DFT results

| formula | symmetry | system | experiment | method | remark | result |
|---|---|---|---|---|---|---|
| Na2SnSTe2 | P3m1 | - | - | DFT-r2SCAN | - | ρ 4.503 g/cm^3; ⟨dNN⟩ 2.956 Å; lattice parameter along the a axis 4.057 Å; c 11.69 Å; average distance from the Na site to its 6 nearest neighbors 3.147 Å |
| BaZnGa | C2/m | - | - | DFT-PBEsol | doubtful | ρ 6.187 g/cm^3 |
| Nb10CoIr | C2/m | - | - | DFT-r2SCAN | - | ρ 9.633 g/cm^3; ⟨dNN⟩ 2.756 Å; lattice parameter along the a axis 9.140 Å; length of lattice vector b 6.530 Å; c 7.189 Å; lattice angle β of the conventional cell 108.5 deg |
| K2AcLuSe4 | P2/m | - | - | DFT-r2SCAN | - | ρ 5.270 g/cm^3; ⟨dNN⟩ 3.019 Å; lattice parameter along the a axis 7.553 Å; length of lattice vector b 4.346 Å; c 8.041 Å; lattice angle β of the conventional cell 108.1 deg |
| Fe6Al3V2Si | Cmmm | - | - | DFT-r2SCAN | - | ρ 6.776 g/cm^3; ⟨dNN⟩ 2.408 Å; lattice parameter along the a axis 3.971 Å; length of lattice vector b 11.90 Å; c 5.663 Å; average bond length from Si to its 8 closest atoms 2.406 Å |
| W7Ge | Pm-3 | - | - | DFT-r2SCAN | - | ρ 17.85 g/cm^3; ⟨dNN⟩ 2.581 Å; lattice parameter along the a axis 5.019 Å; average W-site bond length (first coordination sphere) 2.903 Å |
| Cs2AgBiCl6 double perovskite | - | -1.6% biaxial strain in the (001) plane | - | DFT-r2SCAN | - | ρ 4.254 g/cm^3; ⟨dNN⟩ 2.880 Å; minimum distance from Cs to its nearest neighbors 3.763 Å; distance from Cs to its farthest first-shell neighbor 3.820 Å; lattice strain perpendicular to the (001) planes 1.389 % |
| rock-salt CdSe | - | -1% biaxial strain in the (001) plane | unstrained CdSe (P63mc): density = 5.74 g/cm³ (300 K) | DFT-PBEsol | - | ρ 7.220 g/cm^3; ⟨dNN⟩ 2.786 Å; minimum distance from Cd to its nearest neighbors 2.786 Å; distance from Cd to its farthest first-shell neighbor 2.836 Å; lattice strain perpendicular to the (001) planes 0.801 % |
| ordered In0.25Ga0.25Sc0.5N | R3m | - | - | DFT-r2SCAN | - | ρ 4.915 g/cm^3; ⟨dNN⟩ 2.047 Å; lattice parameter along the a axis 3.407 Å; c 33.31 Å; average distance from the Sc site to its 4 nearest neighbors 2.094 Å |
| HfNb2Ru3 | P4/mmm | - | - | DFT-r2SCAN | - | ρ 11.46 g/cm^3; ⟨dNN⟩ 2.747 Å; lattice parameter along the a axis 3.205 Å; c 9.415 Å; average distance from the Hf site to its 8 nearest neighbors 2.780 Å |
| Ca2Cu2BiAs | P-6m2 | - | - | DFT-r2SCAN | - | ρ 6.065 g/cm^3; ⟨dNN⟩ 2.741 Å; lattice parameter along the a axis 4.374 Å; c 8.118 Å; average distance from the Bi site to its 3 nearest neighbors 2.525 Å |
| K2Cu2SSe | Amm2 | - | - | DFT-r2SCAN | - | ρ 3.065 g/cm^3; ⟨dNN⟩ 2.534 Å; lattice parameter along the a axis 4.916 Å; length of lattice vector b 4.815 Å; c 14.48 Å; average distance from the K site to its 9 nearest neighbors 3.435 Å |
| SrCd2Sn2 | I4/mmm | - | - | DFT-PBEsol | - | ρ 6.616 g/cm^3; ⟨dNN⟩ 3.022 Å; lattice parameter along the a axis 4.707 Å; c 12.46 Å; average distance from the Sn site to its 5 nearest neighbors 2.888 Å |
| AgAcPb2Se4 | I4/mmm | - | - | DFT-r2SCAN | - | ρ 7.607 g/cm^3; ⟨dNN⟩ 3.040 Å; lattice parameter along the a axis 6.160 Å; c 12.26 Å; average distance from the Ag site to its 6 nearest neighbors 3.052 Å |
| ordered Ge0.125Si0.875 | R3 | - | - | DFT-r2SCAN | - | ρ 3.003 g/cm^3; ⟨dNN⟩ 2.330 Å; lattice parameter along the a axis 9.447 Å; c 5.779 Å; average distance from the Ge site to its 4 nearest neighbors 2.420 Å |
| EuIr3B2 | P6/mmm | - | - | DFT-PBEsol | - | ρ 15.61 g/cm^3; ⟨dNN⟩ 2.305 Å; lattice parameter along the a axis 5.618 Å; c 2.920 Å; average distance from the Eu site to its 20 nearest neighbors 3.164 Å |
| CaRh3Ga2 | P6/mmm | - | - | DFT-r2SCAN | - | ρ 7.904 g/cm^3; ⟨dNN⟩ 2.610 Å; lattice parameter along the a axis 5.605 Å; c 3.770 Å; average distance from the Ca site to its 20 nearest neighbors 3.374 Å |
| Ca4N2HBr | R-3m | - | - | DFT-r2SCAN | - | ρ 3.080 g/cm^3; ⟨dNN⟩ 2.540 Å; lattice parameter along the a axis 3.636 Å; c 38.03 Å; average distance from the Br site to its 6 nearest neighbors 3.067 Å |
| ordered Ga0.5Al0.5P | Pmc2_1 | - | - | DFT-r2SCAN | - | ρ 3.224 g/cm^3; ⟨dNN⟩ 2.363 Å; lattice parameter along the a axis 3.858 Å; length of lattice vector b 6.672 Å; c 6.348 Å; average distance from the P site to its 4 nearest neighbors 2.367 Å |
| Zr8Pt2AgAu | I4/mmm | - | - | DFT-r2SCAN | - | ρ 9.565 g/cm^3; ⟨dNN⟩ 2.942 Å; lattice parameter along the a axis 4.720 Å; c 22.21 Å; average bond length from Ag to its 12 closest atoms 3.112 Å; average bond length from Au to its 12 closest atoms 3.112 Å |
| CdAg2ZrS4 | I-4 | - | - | DFT-r2SCAN | - | ρ 4.606 g/cm^3; ⟨dNN⟩ 2.474 Å; lattice parameter along the a axis 5.858 Å; c 11.51 Å; average distance from the Zr site to its 4 nearest neighbors 2.426 Å |
| Ti4AgInN2 | P-6m2 | - | - | DFT-r2SCAN | - | ρ 6.590 g/cm^3; ⟨dNN⟩ 2.296 Å; lattice parameter along the a axis 3.039 Å; c 13.93 Å; average distance from the Ag site to its 12 nearest neighbors 2.979 Å |
| ordered CsGaBr2.5Cl0.5 | P1 | - | - | DFT-PBEsol | - | ρ 3.700 g/cm^3; ⟨dNN⟩ 2.605 Å; length of lattice vector b 7.393 Å; c 8.568 Å; mean nearest-neighbor distance dNN(Br) 2.396 Å |
| ordered Rb0.5K0.5F | Fm-3m | - | - | DFT-HSE06 | - | ρ 3.667 g/cm^3; ⟨dNN⟩ 2.881 Å; lattice parameter along the a axis 6.653 Å; average distance from the F site to its 8 nearest neighbors 2.881 Å |